Simulation summary

## LiAgCl2 in P4/mmm
PET-OMAD-S (machine-learned potential) results
lowest optical phonon at the zone centre (negative if imaginary): 43.61 cm⁻¹

## MgSb2 in P2_1/m
PBEsol results
lowest optical phonon at the zone centre (negative if imaginary): 47.77 cm⁻¹

## CoNi2Cu3 in Pmmm
EAM (force field) results
lowest optical phonon at the zone centre (negative if imaginary): 85.41 cm⁻¹

## AuCuSnBi in P3m1
PET-OMAD-S (machine-learned potential) results
lowest optical phonon at the zone centre (negative if imaginary): 75.26 cm⁻¹

## ScInN2 in R-3m
MACE-MPA-0 (machine-learned potential) results
lowest optical phonon at the zone centre (negative if imaginary): 93.11 cm⁻¹

## YNbO4 in P2/c
PBEsol results
lowest optical phonon at the zone centre (negative if imaginary): 143.4 cm⁻¹

## Sn2GeSe6 in P-31m
PET-OMAD-S+D3(BJ) (machine-learned potential) results
lowest optical phonon at the zone centre (negative if imaginary): 54.83 cm⁻¹

## TiNbC in P3m1
PET-OMAD-S (machine-learned potential) results
lowest optical phonon at the zone centre (negative if imaginary): 212.2 cm⁻¹

## TaNbAsP in Imm2
PET-OMAD-S (machine-learned potential) results
lowest optical phonon at the zone centre (negative if imaginary): 131.2 cm⁻¹

## Ga2AlPAs2 in P3m1
PBEsol results
lowest optical phonon at the zone centre (negative if imaginary): 55.92 cm⁻¹

## PbSn3O8 in Cmmm
PBEsol results
lowest optical phonon at the zone centre (negative if imaginary): 72.57 cm⁻¹

## Ti3NbCN3 in Cm
PBEsol results
lowest optical phonon at the zone centre (negative if imaginary): 182.4 cm⁻¹

## GaAlPSb in P3m1
PET-OMat-S (machine-learned potential) results
lowest optical phonon at the zone centre (negative if imaginary): 53.35 cm⁻¹

## InGaS3 in C2/m
PET-OMAD-S (machine-learned potential) results
lowest optical phonon at the zone centre (negative if imaginary): -63.43 cm⁻¹

## CoCu in P-6m2
PBEsol results
lowest optical phonon at the zone centre (negative if imaginary): 123.2 cm⁻¹

## Pt3NiS4 in Pmmm
PBE results
lowest optical phonon at the zone centre (negative if imaginary): 50.80 cm⁻¹

## Cd2HgS2Te in P3m1
PBEsol results
lowest optical phonon at the zone centre (negative if imaginary): 21.79 cm⁻¹

## MgTiO3 in C2/m
PBE results
lowest optical phonon at the zone centre (negative if imaginary): 109.7 cm⁻¹
mean electronic relative permittivity: 3.897
long-wavelength refractive index (mean over directions): 1.974
experiment: MgTiO3 (geikielite (hexagonal), R-3): refractive index 2.19 (mean index)

## CrCS in Pmn21
LDA results
lowest optical phonon at the zone centre (negative if imaginary): 75.81 cm⁻¹

## ZrWC2 in P-6m2
r2SCAN results
lowest optical phonon at the zone centre (negative if imaginary): 164.8 cm⁻¹

## Zn2PBr in R3m
LDA results
lowest optical phonon at the zone centre (negative if imaginary): 48.68 cm⁻¹

## Cd2Zn3Se4Te in Imm2
Stillinger-Weber (force field) results
lowest optical phonon at the zone centre (negative if imaginary): 49.53 cm⁻¹

## SnPtS4 in P2/m
PET-OMat-S+D3(BJ) (machine-learned potential) results
lowest optical phonon at the zone centre (negative if imaginary): 102.0 cm⁻¹

## HfMoN2 in P-6m2
PBEsol results
lowest optical phonon at the zone centre (negative if imaginary): 119.3 cm⁻¹